Computed values

| crystal | symmetry | system | method | remark | result |
|---|---|---|---|---|---|
| diamond cubic Si | Fd3̄m | Y on a lattice site, q = +1 | r2SCAN meta-GGA | such values missed their lab check; one k-point can split like atoms by about 0.3 eV; the frozen core may make Si's shifts 10 to 20% too large | Si 2p binding-energy shift from the defect-free crystal in the initial-state approximation (average of 2 atoms 2.7 Å from the defect center) 0.39 eV; Si 2p binding-energy shift from the defect-free crystal in the initial-state approximation (average of 2 atoms 2.9 Å from the defect center) -0.48 eV; Si 2p binding-energy shift from the defect-free crystal in the initial-state approximation (average of 4 atoms 3.3 Å from the defect center) 0.59 eV; Si 2p binding-energy shift from the defect-free crystal in the initial-state approximation (average of 2 atoms 3.7 Å from the defect center) 0.60 eV; Si 2p binding-energy shift from the defect-free crystal in the initial-state approximation (average of 2 atoms 4.0 Å from the defect center) 0.11 eV; Si 2p binding-energy shift from the defect-free crystal in the initial-state approximation (average of 2 atoms 4.2 Å from the defect center) 0.39 eV |
| AlH3(N(CH3)3) adsorbed on W(110) | - | - | RPBE//rev-vdW-DF2 | the same calculation in rev-vdW-DF2 missed its lab check | adsorption energy, with more negative values meaning stronger binding -2.93 eV; formation energy relative to Al(s), CH₄(g), NH₃(g) and H₂(g) 0.44 eV |
| the reaction Ir(CH2CHCH2)(CO)2* → Ir(CO)2* + CH2CHCH2* on Ir(211) | - | - | RPBE//rev-vdW-DF2 | - | reaction barrier measured from the adsorbed reactant 0.33 eV |
| N_O defect in melt-quenched amorphous InGaZnO₄ (quench rate: 270 K/ps) | - | on O site, pre-defect bond distances to Zn/In/In = 1.93/2.06/2.13 Å | HSE06 (relaxed in HSE06) | a learned potential made the glass; not checked against measurements, and a related check on crystals missed; the RPA puts such levels lower in energy; one site in one model; includes a lasting rearrangement of the glass | charge-state transition level (+/−) under the CBM 0.46 eV |
| gas-phase dissociation BH2(iPr) → BH2 + iPr | - | - | CCSD(T)//ωB97X-D3(BJ) | not checked against measurements | ΔE_diss(0 K) 4.17 eV |
| gaseous ZnMe(OH) | - | name: hydroxo(methyl)zinc | ωB97M-V//ωB97X-D3(BJ) | - | C 2p contribution to the hole orbital after ionisation without geometry relaxation 50 %; O 2p contribution to the hole orbital after ionisation without geometry relaxation 39 %; fraction of the vertically ionized orbital outside the occupied free-atom shells 4 %; root-mean-square orbital radius r_rms of the electron removed by vertical ionization 2.0 Å |
| reaction Rh(hfac)(CO)2* + H* → Rh(CO)2* + Hhfac* on Rh(111) | - | Hhfac: hexafluoroacetylacetone (enol), hfac: hexafluoroacetylacetonate | harmonic transition-state theory on optB88-vdW//rev-vdW-DF2 | the same calculation in rev-vdW-DF2 missed its lab check on barriers; the saddle is only one stage's, and another may be higher; DFT didn't follow the whole path | log10 of the forward reaction rate per site in s⁻¹ at unit coverages and 200 °C -0.4; log10 of the forward reaction rate per site in s⁻¹ at unit coverages and 300 °C 2.2; log10 of the forward reaction rate per site in s⁻¹ at unit coverages and 400 °C 4.0; log10 of the reverse rate coefficient in s⁻¹ per surface site at 300 °C, for unit coverages of the reacting species 6.1 |
| the gas-phase dissociative ionization e⁻ + SbH2F → SbH2⁺ + F + 2 e⁻ | - | - | r2SCAN-D4//ωB97X-D3(BJ) | not checked against measurements | thermochemical threshold at 0 K 13.16 eV |
| one Fe atom on free-standing pristine monolayer 1T-PtS2 | - | - | r2SCAN+rVV10 | this method missed its lab check | adsorption energy at the most stable site, relative to the isolated atom (positive = bound) 3.39 eV; E_TS (through-sheet penetration, free atom = 0) -1.47 eV; energy of the Fe atom at its global minimum site, bulk Fe as reference 1.50 eV; transition-state energy of through-layer migration, bulk iron as reference 3.41 eV |
| N_O-F complex near the a-Al₂O₃/a-InGaZnO₄ interface | - | d_int = 6.5 Å (in a-InGaZnO₄, from interface #1) | TASK | one site in one model; a metastable level in HSE06; includes a wider rearrangement of the stack; the same calculation in HSE06 missed its lab check | +2/+1 CTL referenced to the VBM of amorphous InGaZnO₄ 1.39 eV; +1/0 CTL referenced to the VBM of amorphous InGaZnO₄ 1.26 eV |
| short-circuited capacitor of tetragonal P42/nmc HfO₂(100) with Si-terminated CoSi₂(001) electrodes | - | 8 cation planes thick, clamped to the polar phase's lattice, pseudocubic indices, fourfold axis in the plane along the polar phase's long axis, fluorite-type CoSi2 strained to fit the film, abrupt single-domain model | TASK on r2SCAN+rVV10 geometries | the same calculation in HSE06 missed its lab check; the electrode is strained by up to 5.6%; the film's middle turned polar | electron injection barrier (average of top and bottom contacts) 2.57 eV; average p-type Schottky barrier height of the two interfaces 3.24 eV |
| bare Si0.5Ge0.5(100), with buckled dimers (p(2×2)) | - | O atom (in ClMoO2; bonded to Mo, and to Si of the surface) of reacted MoO2Cl2 (split into ClMoO2 (on Ge and Si) and Cl (on Si)), coverage 0.82 per nm² | r2SCAN ΔSCF on r2SCAN+rVV10 geometries | not checked against measurements; one random arrangement of the alloy; other products may be lower; less sure, as electrons probably drifted into a level that the hole pulls down | O 1s CLS vs. Mo-bonded O in gas-phase MoO₂Cl₂ -2.41 eV; final-state term of ΔBE(O 1s) vs. gas-phase MoO₂Cl₂ (reference O bonded to Mo) -2.08 eV |
| O diffusion in bulk hcp Ru | - | - | RPBE | the same calculation in r2SCAN missed its lab check | energy penalty for substitutional occupancy by O relative to its most stable state there 0.17 eV; relative energy of interstitial O, referenced to the most stable O state there 0.00 eV |
| one N atom replacing one O atom in amorphous In-Zn oxide (In:Zn atomic ratio 1:2) | - | at the oxygen position bound to zinc at 1.92, 1.99 and 2.08 Å and to indium at 2.10 Å before defect formation | HSE06 (relaxed in HSE06) | a learned potential made the glass; not checked against measurements, and a related check on crystals missed; the RPA puts such levels lower in energy; one site in one model | charge-state transition level (+/−) under the CBM 0.41 eV |
| Si(001)-(2×1):H at an in-plane strain of +3.0% | - | neutral P atom on Si's site, surface cell area 2.51 nm² | RPBE//r2SCAN+rVV10 | r2SCAN+rVV10 missed its lab check | energy of the atom in the sixth layer relative to the ninth layer -0.03 eV; segregation energy from the ninth atomic layer to the top atomic layer, with that site's H gone to the gas as ½ H2 (negative if favourable) -0.73 eV |
| the gas-phase dissociative electron attachment e⁻ + SiHFI → SiHI⁻ + F | - | - | ωB97M-V//ωB97X-D3(BJ) | not checked against measurements | thermochemical threshold at 0 K 3.52 eV |